Within r2SCAN meta-GGA, Mg2Sn2Se3Te in Cm (remark: without LO-TO splitting) is found to have a highest zone-center phonon frequency of 239 cm-1.
Ni2CuSn in P63/mmc was studied in DFT-LDA, where its calculated band gap equals 0.00 eV.